[phonons alone in r2SCAN, at 300 K] Y3As2Te in P-3m1, No. 164: electronic mean free path ℓ at room temperature calculated with r²SCAN = 15.3 nm
[r2SCAN+rVV10] mercurous tungstate in P2/c, No. 13: electron density-of-states effective mass = 1.32 m_e, minimum directional electron effective mass = 0.33 m_e, heaviest principal electron mass = 1.46 m_e, CB to CB+1 separation ΔE at the CBM k-point = 0.65 eV, m*_DOS,h = 1.68 m_e, hole effective mass in the lightest direction = 0.62 m_e
[r²SCAN] Al2OsRu in Fm-3m, No. 225: middle principal plasma frequency normalised by the highest = 1, avg. imaginary dielectric constant from band-to-band transitions (800–2500 nm) = 2.3, volume-normalized absorption cross-section of a small spherical particle in water, averaged over λ = 700–1350 nm = 1.5 μm² per μm³, volume-normalized absorption cross-section of a small spherical particle in water, averaged over λ = 400–700 nm = 29.4 μm² per μm³
[r2SCAN+rVV10] Bi4Nb in P4/mcc, No. 124: mean atomic volume = 30.0 A^3/atom